Computed values

Our DFT code (r2SCAN) gives CdTe with 10^17.4 arsenic dopant atoms per cubic centimetre, synthesized at 560 °C with the anion share set to 0.2 (remark: in holes, at the solubility limit) a log10 of the doping limit per cm³ of 19.26.
HSE06 defect energies with mass action gives WS2, doped with 10^20.7 cm⁻³ Nb, grown at 1100 °C with anion share 1 and 10^−4 bar of hydrogen, annealed at 600 °C (remark: hydrogen from H2 or its compound with the anion, whichever gives it the lower chemical potential; in holes, at the solubility limit) a log10 of the doping limit per cm³ of 20.50.
Our DFT code (r2SCAN) predicts that 4H-SiC, doped with 10^20.5 cm⁻³ Al, grown at 2200 °C with anion share 1 (remark: in holes, at the solubility limit) has a log10 of the doping limit per cm³ of 20.65.
VASP (PBEsol with hybrid band edges) predicts that ZnTe with 10^18.2 arsenic dopant atoms per cubic centimetre, synthesized at 690 °C with the anion share set to 0.2 (remark: in holes, at the solubility limit) has a log10 of the doping limit per cm³ of 18.82.
VASP (PBEsol) gives Ge:Ga (N_Ga = 10^19.55 cm⁻³, T_growth = 900 °C) (remark: in holes, at the solubility limit) a log10 of the doping limit per cm³ of 20.96.
VASP (PBEsol) predicts that the 4H polytype of SiC containing 10^20 Al dopant atoms/cm³ after 1800 °C growth in a 10^−1 bar hydrogen ambient with anion share 1 followed by annealing at 1200 °C (remark: hydrogen from H2 or its compound with the anion, whichever gives it the lower chemical potential; in holes, at the solubility limit) has a log10 of the doping limit per cm³ of 20.32.
Our DFT code (r2SCAN) gives MoS2 with 15% MoSe2, doped with 10^20.5 cm⁻³ Ta, grown at 850 °C with anion share 0.6 and 10^−3 bar of hydrogen, annealed at 775 °C (remark: hydrogen from H2 or its compound with the anion, whichever gives it the lower chemical potential; in holes, at the solubility limit) a log10 of the doping limit per cm³ of 20.73.
VASP (PBEsol) predicts that GaAs doped with magnesium (10^19.85 cm⁻³) and tellurium (10^18.8 cm⁻³) and annealed at 475 °C following growth at 1000 °C in 10^−1 bar of hydrogen with anion share 0.65 (remark: in holes, at the solubility limit) has a log10 of the doping limit per cm³ of 20.00.
Our DFT code (r2SCAN) predicts that SnS with 10^19.6 sodium dopant atoms per cubic centimetre, synthesized at 500 °C with the anion share set to 0.8 (remark: in holes, at the solubility limit) has a log10 of the doping limit per cm³ of 20.51.
HSE (33% exact exchange) defect energies in mass action gives ZnTe, doped with 10^16.75 cm⁻³ P, grown at 700 °C with anion share 0.4 (remark: in holes, at the solubility limit) a log10 of the doping limit per cm³ of 18.64.
VASP (PBEsol with hybrid band edges) gives GaAs with 10^20.3 zinc dopant atoms per cubic centimetre, synthesized at 900 °C with the anion share set to 0.65 (remark: in holes, at the solubility limit) a log10 of the doping limit per cm³ of 20.19.
VASP (PBEsol with hybrid band edges) gives beryllium-doped GaAs with a dopant concentration of 10^20.7 cm⁻³, annealed at 550 °C after growth at 1000 °C, an anion share of 0.65 and a hydrogen partial pressure of 10^−1 bar (remark: in holes, at the solubility limit) a log10 of the doping limit per cm³ of 20.35.
Our DFT code (r2SCAN) predicts that zinc-doped Si–30% Ge alloy grown at 700 °C with a dopant concentration of 10^15.4 cm⁻³ (remark: in holes, at the solubility limit) has a log10 of the doping limit per cm³ of 15.78.
VASP (PBEsol with hybrid band edges) predicts that CdTe with 50% ZnTe, doped with 10^17.25 cm⁻³ P, grown at 1000 °C with anion share 0.75 and 10^0 bar of hydrogen, annealed at 400 °C (remark: in holes, at the solubility limit) has a log10 of the doping limit per cm³ of 18.40.
HSE (33% exact exchange) defect energies in mass action gives SnSe, doped with 10^19.7 cm⁻³ Na, grown at 700 °C with anion share 0.9 (remark: in holes, at the solubility limit) a log10 of the doping limit per cm³ of 20.13.
VASP (PBEsol with hybrid band edges) gives GaAs with 10% GaP, doped with 10^16.91 cm⁻³ Be, grown at 670 °C with anion share 0.1 (remark: in holes, at the solubility limit) a log10 of the doping limit per cm³ of 18.87.